{"formula": "Si-terminated fluorite-type NiSi₂(111) with one F adatom per surface cell", "case": "cleaved so that the top layer lies 0.78 Å above the next layer, (Ni), surface cell of 151 Å²", "xc": "DFT-r2SCAN", "remark": "not checked against measurements", "share of surface-reflected electrons that conserve k∥": 0.94, "probability of electron reflection into another band": 0.25}
{"formula": "α-AlF₃(011̄2) with a single AlF₃ ad-unit", "case": "reaction AlBr2* + F* + SiBr4(g) → AlBr3* + SiFBr3(g) at the added Al atom (originally bonded to 5 F), periodic surface cell, 1.92 nm² in area", "xc": "ωB97M-V//r²SCAN+rVV10", "remark": "not checked against measurements; a state may be metastable", "ΔE of ligand uptake [eV]": -0.06}
{"formula": "interstitial F in amorphous InGaZnO4 of low density (5.24 g/cm³)", "case": "at a site where it rests at charge -1 as a fluoride ion, with F bonded to Zn at 2.00 Å, Zn at 2.03 Å, Fermi level at the conduction band minimum, against ½F2", "xc": "HISS", "remark": "a learned potential made the glass; not checked against measurements; one site in one model", "formation energy at charge -1 [eV]": -3.85}
{"formula": "amorphous In-Ga-Zn oxide (In:Ga:Zn = 1:3:6)", "case": "O atom (bonded to 1 Ga and 2 Zn; 2.67 Å from the defect) at interstitial H (charge -1; as a hydroxyl; nearest metals Zn at 2.4 Å, Zn at 2.5 Å, Zn at 2.6 Å, Ga at 2.6 Å and Zn at 3.0 Å)", "xc": "LAK on r²SCAN geometries", "remark": "such values missed their lab check; a learned potential made the glass; metals trap two of the electrons, and in HSE06 such forms are almost never as stable as charge +1; includes a lasting rearrangement of the glass", "¹⁷O C_Q [MHz]": -3.90}
{"formula": "the gas-phase dissociation TaCl5(C2H4)⁺ (rearranged) → TaCl5 + C2H4⁺", "xc": "ωB97M-V//ωB97X-D3(BJ)", "remark": "not checked against measurements", "energy change on dissociation at 0 K [eV]": 1.20}
{"formula": "SiO₂ film on Si₃N₄", "case": "Si atom (bonded to 3 O at 1.60 to 1.66 Å and 1 N at 1.69 Å; 1.1 Å into the amorphous Si3N4 from the interface) in a stack", "xc": "DFT-HSE06", "remark": "one small model of the interface", "ground-state intrinsic atomic orbital charge q_IAO of Si [e]": 1.71}
{"formula": "alpha-Al₂O₃", "case": "vacancy–Si defect pair (v_{O}–Si_{Al}), charge 0, spin 1/2, about C1 symmetry, nucleus: O with 1 Si at 1.81 Å and 3 Al at 1.88 to 1.98 Å, 1.81 Å from the atom with the most spin", "xc": "r²SCAN on HSE06 geometries", "remark": "this charge is never the stable one", "¹⁷O quadrupolar coupling constant CQ [MHz]": -2.72, "atomic spin population (Voronoi partitioning) [electrons]": 0.034}
{"formula": "Si₀.₅Ge₀.₅(100)-(2×1) with its dimer atoms each bearing one Cl", "case": "etch step (*Ge)GeCl3 + Cl(g) → *Ge• + GeCl4(g) (Cl• breaking the last Ge-Ge back bond; once the site has reacted with 2 Cl2), initial bonded neighbors of one Ge at the site: Cl 2.17 Å, Cl 2.17 Å, Cl 2.18 Å, Ge 2.57 Å, 1.22 nm² slab cell", "xc": "r²SCAN+rVV10", "remark": "includes the strain of a crowded layer; one random arrangement of the alloy; without the halogen atom's spin-orbit coupling", "zero-point vibrational energy correction to the TS energy, with separated reactants as the zero of energy [eV]": 0.00, "change in zero-point energy on adsorption, before reaction [eV]": 0.01, "ΔZPE of reaction (separated reactants → separated products) [eV]": 0.02}
{"formula": "otherwise H-covered GaN(0001) surface at +1.5% biaxial in-plane strain", "case": "reaction NH3(g) + CH3* → NH2* + CH4(g) (exchange with a surface group; the molecule's H atom bonds to the surface group's C atom, and the rest of the molecule stays on the surface) at a surface Ga atom, H adatoms at 0.75 per surface atom, one of them on an adjacent Ga, 1.08 nm² cell", "xc": "ωB97M-V//r²SCAN+rVV10", "remark": "not checked against measurements", "pre-reaction adsorption energy, negative when bound [eV]": -1.96, "E_rxn (separated products vs. separated reactants) [eV]": -0.61, "reaction energy ΔE, separated reactants → adsorbed products (before desorption) [eV]": -0.67, "energy required to desorb the gaseous product [eV]": 0.07}
{"formula": "Σ5 (001) twist grain boundary in bcc W", "xc": "DFT-PBEsol", "remark": "the same calculation in r2SCAN missed its lab check", "grain boundary energy [J/m2]": 2.829}
{"formula": "(100) twin boundary in the monoclinic phase of HfO₂", "xc": "DFT-HSE06", "remark": "not checked against measurements", "separation energy [J/m2]": 3.55}
{"formula": "NH₂/NH-terminated amorphous Si₃N₄ (4.3 NH₂/nm², 4.3 NH/nm²)", "case": "reaction N-H* + MoCl5 → N-MoCl4* + HCl at a full inhibitor layer of CF3COOH (bound by CF3COOH + NH2* → C2O2F3* + NH3; 3.4 per nm²), cell footprint 1.16 nm², gas pressure set to 10 Pa", "xc": "transition-state theory on r²SCAN+rVV10", "remark": "not checked against measurements; its edge-sharing tetrahedra may be unusually reactive; one patch of a glass that a learned potential made; the slab has a lower form; with estimated vibrations", "log10 of the net turnover frequency in s⁻¹ at 250 °C, neglecting competing reactions": -15.7, "log10 of the net turnover frequency in s⁻¹ at 400 °C, neglecting competing reactions": -12.7, "log10 of the net turnover frequency in s⁻¹ at 550 °C, neglecting competing reactions": -10.7}